PBEsol on HSE06 geometries run on β-gallium oxide (space group C2/m, no. 12), gallium vacancy, charge -2, spin 1/2, on the Ga site with 4 O at a mean 1.84 Å, about Cs symmetry, nucleus: Ga with 6 O at 1.87 to 2.21 Å, part of the defect, 6.55 Å from the atom with the most spin (remark: the state is in doubt) finished: ⁶⁹Ga quadrupolar coupling constant CQ = -35.8 MHz, site spin magnetisation (Voronoi-cell integration) = 0.000 electrons
DD-PBE0 on HSE06 geometries run on IGZO (InGaZnO4) (space group P2/m, no. 10), sulfur on the oxygen site, Ga and Zn ordered in rows, charge +1, spin 1/2, on the O site with 2 Ga and 2 Zn at a mean 2.03 Å, about Cs symmetry, nucleus: Ga with 3 O at 1.82 to 1.89 Å and 1 S at 2.25 Å, 2.25 Å from the atom with the most spin, mean of 2 alike (remark: this charge is never the stable one; the sign means little, as η is near 1) finished: ⁶⁹Ga quadrupolar coupling constant CQ = -29.0 MHz
PBEsol on HSE06 geometries run on wurtzite gallium nitride, sodium on the gallium site, charge -1, spin 1/2, about Cs symmetry, nucleus: Ga with 4 N at 1.87 to 1.98 Å, 3.96 Å from the atom with the most spin, mean of 2 alike finished: ⁶⁹Ga quadrupolar coupling constant CQ = -19.0 MHz, site spin magnetisation (Voronoi-cell integration) = 0.000 electrons
DD-PBE0 on HSE06 geometries run on zincite (zinc oxide), complex formed by a zinc vacancy and gallium on the zinc site, charge +1, spin 1, about Cs symmetry, nucleus: Ga with 4 O at 1.81 to 1.90 Å, part of the defect, 4.77 Å from the atom with the most spin finished: ⁶⁹Ga quadrupolar coupling constant CQ = -20.3 MHz, site spin magnetisation (Voronoi-cell integration) = 0.000 electrons